{"compound": "monoclinic AlNbO4 (110) surface", "system": "slab thickness = 3.6 Å", "method": "hybrid DFT (HSE06)", "calculated energy gap [eV]": 5.46}
{"compound": "W5Mo7", "space_group": "C2/m", "method": "hybrid DFT (HSE06)", "DOS near E_F (about ±0.4 eV) [states/eV per atom]": 0.406}
{"compound": "Rh3CuZn2", "space_group": "Cmmm", "method": "DFT (r2SCAN)", "unit-cell parameter a [angstrom]": 4.213, "b-axis lattice constant [angstrom]": 12.63, "lattice parameter c [angstrom]": 5.918, "mass density [g/cm3]": 10.61, "mean nearest-neighbour (NN) spacing [angstrom]": 2.564, "minimum nearest-neighbour distance [angstrom]": 2.555}
{"compound": "BiSbTe3", "space_group": "R3m", "system": "sheet, layer number N = 1", "method": "r²SCAN+D4", "calculated energy gap [eV]": 1.02}
{"compound": "A15 Nb3Ge", "space_group": "Pm-3n", "method": "MGGAC", "DOS near E_F (about ±0.4 eV) [states/eV per atom]": 1.056}
{"compound": "Zr3Ag5 (110) surface", "space_group": "P4/mmm", "system": "slab thickness = 4.7 Å", "method": "HISS", "remark": "doubtful: it includes the strain energy of another functional's geometry", "surface energy σ [J/m^2]": 1.28}
{"compound": "ilmenite-type CdSnO3", "system": "Sn-site Mn, 1/8 substitution", "method": "mBJ", "total magnetic moment per cell [μ_B]": 3, "maximum local spin moment [μ_B]": 2.581}
{"compound": "PbCdZn2Se4", "space_group": "I-4", "method": "hybrid DFT (HSE06)", "calculated energy gap [eV]": 1.58}
{"compound": "Ca4MgS5", "space_group": "Immm", "system": "neutral native Ca interstitial, pure-element reservoirs, 30-atom supercell", "method": "DFT (PBEsol)", "defect formation enthalpy ΔH_f [eV]": 1.93}
{"compound": "MoSSe", "space_group": "Pnnm", "system": "Se-site Br, 1/8 substitution", "method": "r²SCAN+D3(BJ)", "unit-cell parameter a [angstrom]": 5.588, "b-axis lattice constant [angstrom]": 12.76, "lattice parameter c [angstrom]": 3.239, "⟨d_NN⟩ (dopant site, 3-fold coordination) [angstrom]": 2.654, "volumetric strain based on volume per atom [%]": 0.232}
{"compound": "Zr2PdAl3", "space_group": "R-3m", "system": "Zr-site Hf, 1/8 substitution", "method": "HISS", "DOS near E_F (about ±0.4 eV) [states/eV per atom]": 0.578}
{"compound": "Ag7AuAl2Sb", "space_group": "Cm", "method": "DFT (r2SCAN)", "avg. distance from Al to its 12 NNs [angstrom]": 2.858}